Calculated properties

Formula; Symmetry; System; Functional; Remark; Result
NiPdPtAl; I-4m2; -; r2SCAN; -; "Al quadrupolar coupling magnitude 0.406 MHz; frequency of the uppermost Al NQR line 0.122 MHz"
amorphous Si2N2O; -; Ba on Si's site, mean over sites, Fermi level at the valence band's top, against bcc Ba and Si; r2SCAN; "the same calculation in HSE06 failed its lab check in oxides; a learned potential made the glass"; "formation energy in charge state 0 3.91 eV; formation energy in charge state -2 5.85 eV"
In0.1875Ga0.8125As0.1875Sb0.8125/InP0.6875Sb0.3125 on GaSb(001); -; -; HSE06 + spin-orbit coupling; -; "conduction band offset E_c(InP₀.₆₈₇₅Sb₀.₃₁₂₅) − E_c(In₀.₁₈₇₅Ga₀.₈₁₂₅As₀.₁₈₇₅Sb₀.₈₁₂₅) -0.150 eV; calculated E_g(InP₀.₆₈₇₅Sb₀.₃₁₂₅) 0.573 eV"
GdIrSi; Pnma, orthorhombic; Ir-193 Mossbauer data; r2SCAN; -; "quadrupolar splitting for Ir -2.24 mm/s; Ir-site V_zz -12.7 ×10²¹ V/m²; η_Q(Ir) 0.96"
La4C2S; C2/m; -; r2SCAN+rVV10; -; calculated band gap E_g 0.0 eV
ThIrSi₃; I4mm, tetragonal; Ir-193 Mossbauer data; r2SCAN; -; "quadrupolar splitting for Ir -0.67 mm/s; Ir-site V_zz -4.34 ×10²¹ V/m²; η_Q(Ir) 0.00"
CaAu₂Zn₄; P4₂/mnm, tetragonal; Au-197 Mossbauer data; r2SCAN; -; "quadrupolar splitting for Au 3.37 mm/s; Au-site V_zz 31.7 ×10²¹ V/m²; η_Q(Au) 0.13"
Hf₂Cr₃Ir; P6₃/mmc, hexagonal; -; r2SCAN; -; "Hf-site V_zz 4.16 ×10²¹ V/m²; η_Q(Hf) 0.43; Hf quadrupolar coupling magnitude 339 MHz; frequency of the uppermost Hf NQR line 71.3 MHz"
NaV₂O₅; Pmn2₁, orthorhombic; -; r2SCAN+U shifted to the HSE06 gap; -; ideal solar cell efficiency η (thickness L = 0.5 μm, direct absorption) 10.9 %
Rb₂AmO₃; C2/m, monoclinic; -; r2SCAN; -; "average Bader volume per Rb atom 24.1 Å³; average Bader volume per Am atom 16.9 Å³; average Bader volume per O atom 15.8 Å³"
NbRuRhIr; Pmmm, orthorhombic; -; r2SCAN; -; Ru-site V_zz -1.76 ×10²¹ V/m²
CrBe12; I4/mmm; -; r2SCAN + spin-orbit coupling; -; "orbital moment of Cr for c-axis magnetisation -0.012 Bohr magnetons; orbital moment of Cr for a-axis magnetisation -0.007 Bohr magnetons"
K₃Na₃CrBr₈; C2/m, monoclinic; -; r2SCAN + spin-orbit coupling; -; orbital moment μ_L of Cr for spins parallel to [−0.06 0 1] 0.003 Bohr magnetons
BaSrCa₂Au; P4/mmm, tetragonal; -; r2SCAN; -; "Sr quadrupolar coupling magnitude 69.2 MHz; frequency of the uppermost Sr NQR line 11.5 MHz; Ca-site V_zz -4.32 ×10²¹ V/m²; η_Q(Ca) 0.01; Ca quadrupolar coupling magnitude 4.26 MHz; frequency of the uppermost Ca NQR line 0.914 MHz"
Cs₃OsN₃; P6₃/m, hexagonal; -; r2SCAN+rVV10; -; "Os-site V_zz 63.7 ×10²¹ V/m²; η_Q(Os) 0.00"
Li₄PtIrO₆; C2, monoclinic; -; r2SCAN; -; "Ir-site V_zz -31.6 ×10²¹ V/m²; η_Q(Ir) 0.01; Ir quadrupolar coupling magnitude 623 MHz; frequency of the uppermost Ir NQR line 312 MHz"
wurtzite gallium nitride; P6₃mc, hexagonal; native Ga interstitial (Gaᵢ), in the growth limit that most favours this defect; r2SCAN with HSE06 band edges; further charges may be stable; "formation energy (charge +3, Fermi level at VBM) 1.11 eV; formation energy (charge 0, Fermi level at VBM) 8.47 eV"
La3FeGa5; P-62m; -; r2SCAN; -; "average Bader volume per La atom 23.1 Å³; average Bader volume per Fe atom 18.0 Å³; average Bader volume per Ga atom 23.0 Å³"
14H-SiC; P3m1; -; r2SCAN; signs depend on the cell's orientation; "r13 (ionic) -0.25 pm/V; r51 (ionic) -0.24 pm/V"
Th₂CH; P3m1, trigonal; -; r2SCAN; -; calculated band gap E_g 0.0 eV
NiRh₆Ir₂; P1̄, triclinic; Ir-193 Mossbauer data; r2SCAN; -; "quadrupolar splitting for Ir -0.44 mm/s; Ir-site V_zz -2.76 ×10²¹ V/m²; η_Q(Ir) 0.45"
Rb4FeS4; P42/nmc; -; r2SCAN + spin-orbit coupling; -; "orbital moment of Fe for c-axis magnetisation 0.023 Bohr magnetons; orbital moment of S for c-axis magnetisation 0.004 Bohr magnetons; orbital moment of Fe for a-axis magnetisation 0.036 Bohr magnetons"
Cu₂CrTe₄; I4̄2m, tetragonal; -; r2SCAN+rVV10; -; "square root of the per-axis mean-square displacement (MSD) of Cu at 298 K 0.133 Å; square root of the per-axis mean-square displacement (MSD) of Cr at 298 K 0.113 Å; square root of the per-axis mean-square displacement (MSD) of Te at 298 K 0.135 Å"
NiRhIr2; Pmm2; -; r2SCAN; -; average nickel spin moment with its induced spin polarisation included 0.65 Bohr magnetons
Sr₃Au₂Zn₃; Cmcm, orthorhombic; Au-197 Mossbauer data; r2SCAN; -; "quadrupolar splitting for Au 2.52 mm/s; Au-site V_zz 23.7 ×10²¹ V/m²; η_Q(Au) 0.10"
SrAgTeF; P4/nmm; -; HSE06 + spin-orbit coupling; -; Seebeck coefficient S (undoped, DOS scattering, 900 K) -1038 uV/K
FeCo₂RhN; P4/mmm, tetragonal; -; r2SCAN + spin-orbit coupling; -; orbital moment of Rh for a-axis magnetisation 0.095 Bohr magnetons
LaTiIr₂Al; I4̄m2, tetragonal; Ir-193 Mossbauer data; r2SCAN; -; "quadrupolar splitting for Ir -5.24 mm/s; Ir-site V_zz -30.8 ×10²¹ V/m²; η_Q(Ir) 0.81"
C₇H₉N₃O₂; P1̄, triclinic; -; r2SCAN+rVV10 shifted to the HSE06 gap; -; Abbe number V_d 13
La2TiO5; Pnma; Ti on La's site, site 4c at 0.1 0.25 0.22, in the growth that favours it most; r2SCAN with HSE06 band edges; -; formation energy (charge +1, Fermi level at VBM) -1.82 eV
CaIrF₆; R3̄, rhombohedral; -; GW (G₀W₀@r2SCAN); -; "calculated direct band gap 3.03 eV; separation of the spin-resolved conduction band edges E_c↑ and E_c↓ 3.03 eV; quasiparticle renormalization factor Z at the VBM 0.67; quasi-particle pole strength at the conduction band bottom 0.65"
2D heterostructure PtSe₂/Bi₂Te₂Se; -; -; r2SCAN+rVV10; -; interface dipole Δ 0.087 eV